DFT results

[HSE06-D3(BJ)//r²SCAN+rVV10] hydroxylated α-Al2O3(0001) surface (15.3 bridging OH nm⁻²), reaction O-H* + Zr(NEtMe)4 → O-Zr(NEtMe)3* + HNEtMe (first ligand exchange), surface cell area 1.37 nm² (remark: r2SCAN+rVV10 missed its lab check on barriers): activation barrier from the adsorbed state = 0.46 eV, transition-state energy relative to the separated reactants = -1.04 eV, reverse barrier height with respect to the products in their adsorbed state = 0.01 eV
[PBE0-D3(BJ)//ωB97X-D3(BJ)] PF + Br⁻ channel of DEA to gaseous PFBr (remark: not checked against measurements): thermodynamic threshold energy at 0 K = -0.32 eV
[PBE0-D3(BJ)/SMD//B3LYP-D4] aqueous germanium–germanium bond oxidation in the Ge(GeH3)3–GeH3 cluster model of Ge with HO2⁻ as the oxidant, 1 M etchant, +3 explicit H2O, multi-step oxidation (remark: this method missed its lab check; ωB97M-V's barriers for Ge and SiGe are far above those from measured etch rates): Δ‡G at 25 °C (greatest increase from the reactants or any preceding local minimum) = 107.4 kJ mol⁻¹, common logarithm of the transition-state theory (TST) rate per bond per second in 1 molar etchant at 25 °C = -6.0
[rev-vdW-DF2//r²SCAN+rVV10] otherwise clean Si(001)-2×1 with one C atom replacing the atom at the nearest equivalent top site not bonded to the site, reaction H* + H* → H2(g) (recombinative desorption) at the two atoms of one dimer (Si-H and Si-H), surface cell area 2.36 nm² (remark: not checked against measurements): ΔE_rxn (separated products) = 1.86 eV, ΔE_rxn (adsorbed products, before desorption) = 1.79 eV, energy needed to release the adsorbed product into the gas phase = 0.06 eV